DFT results

With r²SCAN+rVV10, we obtain for a Sc-on-Al substitution in ordered AlSb0.75As0.25 in P-43m (chemically ordered alloy) a QTAIM charge of the Sc atom with the defect in the 0 charge state of 1.62 e.